First-principles data

We ran r2SCAN+rVV10 shifted to the HSE06 gap on NbVS4 [#6] and found that its refractive index at 589 nm approximately along c* is 2.87, its index of refraction at 589 nm along a principal axis tilted 4° from a is 3.14 and its index of refraction along b at a wavelength of 589 nm is 3.61.
We ran r2SCAN+U+rVV10 shifted to the HSE06 gap on Mo3SeBr7 [#156] and found that its real part of the refractive index at 589 nm with the electric field perpendicular to c is 2.45 and its refractive index for 589 nm light polarised parallel to the c-axis is 2.31.
We ran r2SCAN+rVV10 shifted to the HSE06 gap on Ba3Al3P5 [#167] and found that its real part of the refractive index at 589 nm with the electric field perpendicular to c is 3.12 and its refractive index for 589 nm light polarised parallel to the c-axis is 3.08.
When NaSr2NpO6 [#14] is calculated with r2SCAN shifted to the HSE06 gap+SOC, the refractive index (589 nm, 11° from c) is 2.00, the index of refraction along b at a wavelength of 589 nm is 2.00 and the index of refraction at 589 nm along a principal axis tilted 23° from a is 2.02.
We ran r2SCAN+rVV10 shifted to the HSE06 gap on Y2CI2 [#164] and found that its real part of the refractive index at 589 nm with the electric field perpendicular to c is 2.67 and its refractive index for 589 nm light polarised parallel to the c-axis is 2.84.
When V7Sb3O24 [#1] is calculated with r2SCAN+U shifted to the HSE06 gap, the refractive index (589 nm, 53° from c) is 2.06, the real part of the refractive index at 589 nm with the electric field 26° off the b axis is 2.07 and the index of refraction at 589 nm along a principal axis tilted 23° from a is 2.08.
When NiCr3(PO4)4 [#6] is calculated with r2SCAN+U shifted to the HSE06 gap, the refractive index for 589 nm light polarised parallel to the c-axis is 1.53, the index of refraction along b at a wavelength of 589 nm is 1.61 and the RI at 589 nm (along a) is 1.91.
When K3Sm2ErTe6 [#12] is calculated with r2SCAN+rVV10 shifted to the HSE06 gap, the refractive index along c* at a wavelength of 589 nm is 2.59, the index of refraction along b at a wavelength of 589 nm is 2.92 and the RI at 589 nm (along a) is 2.92.
When Cs2UBr6Cl [#148] is calculated with r2SCAN+U shifted to the HSE06 gap, the real part of the refractive index at 589 nm with the electric field perpendicular to c is 0.91 and the refractive index for 589 nm light polarised parallel to the c-axis is 1.37.
When Cs2KSn2F7 [#12] is calculated with r2SCAN shifted to the HSE06 gap, the index of refraction at 589 nm along a principal axis tilted 3° from a is 1.63, the refractive index at 589 nm approximately along c* is 1.66 and the index of refraction along b at a wavelength of 589 nm is 1.68.
When Mg2MnN2 [#12] is calculated with r2SCAN shifted to the HSE06 gap, the index of refraction along b at a wavelength of 589 nm is 1.88, the refractive index (589 nm, 31° from c) is 2.32 and the index of refraction at 589 nm along a principal axis tilted 54° from a is 3.41.
We ran r2SCAN+rVV10 shifted to the HSE06 gap on Sb(N3)3 [#2] and found that its index of refraction at 589 nm along a principal axis tilted 33° from a is 2.02, its refractive index (589 nm, 53° from c) is 2.30 and its real part of the refractive index at 589 nm with the electric field 24° off the b axis is 2.42.